compound	symmetry	system	theory	result
TaNbSe	P4/nmm	-	the Boltzmann equation for a metal (on r2SCAN's electron-phonon coupling, with PBEsol's spin-orbit correction)	electron mean free path λ at 300 K (r2SCAN, with any SOC correction) 3.1 nm; r2SCAN electron-phonon resistivity at 300 K, SOC-corrected where applicable 104.52 μΩ·cm; line resistivity at 8 nm linewidth and 300 K (square cross-section, r2SCAN with any spin-orbit coupling correction) 109.6 μΩ·cm; Drude relaxation time at 300 K (r2SCAN, with any spin-orbit correction) 5.6 fs; ratio of the resistivity along the least conductive direction to that along the most conductive 3.36; phonon-limited electrical resistivity at 300 K in the lowest-resistivity direction 80.06 μΩ·cm
ordered BeSn0.5Ge0.5P2	I-4	-	strained cells' stresses (r2SCAN)	longitudinal elastic modulus (AMSET input) 167 GPa
ordered CdTe0.8S0.2	Imm2	-	Boltzmann equation in r2SCAN+rVV10	r2SCAN BTE coherent share of κ_lat at 300 K 4.05 %; κL,max/κL,min at 300 K (r2SCAN, BTE) 1.26; κ_lat along the lowest-conductivity axis (T = 300 K, BTE, r²SCAN) 2.57 W/mK; average phonon linewidth-to-frequency ratio at 300 K from the Boltzmann transport equation with r2SCAN 2.64 %; mean phonon thermal conductivity κph at 300 K calculated using r2SCAN with van der Waals corrections 2.94 W/mK
Sr2Au3Sb	Fmmm	-	r²SCAN	spin polarization of the current (negative for minority spin) 0.00 %; lowest intraband plasma frequency over all polarization directions 0.91 eV; ωp (maximum over directions) 3.93 eV; resistivity scaling figure of merit ρ0 × λ 32.1 10⁻¹⁶ Ω m²; (ρλ)_min (best transport axis) 19.7 10⁻¹⁶ Ω m²; worst-axis ρλ product 313.9 10⁻¹⁶ Ω m²
MgAl	P4/mmm	-	r2SCAN+rVV10	crystal density 2.27 g/cm3; signed distance to the hull of all other phases (positive above) 22 meV per atom; atomization energy per atom 2.77 eV atom⁻¹; DOS at the Fermi level 0.37 per eV per atom
KIrS2	R-3m	wavelength: 850, thickness: 1000, diameter: 20, bias: 1, gap: G0W0, bands: hse06	G₀W₀@r2SCAN, with r2SCAN's spin-orbit correction	computed photodiode Eg 2.24 eV
ZnCr5Se8(20-1) surface	C2/m	-	r²SCAN	surface energy γ 0.54 J m⁻²
ordered SrZr0.75Ti0.25O3	P4/mmm	-	HSE06	V/N 13.6 Å^3/atom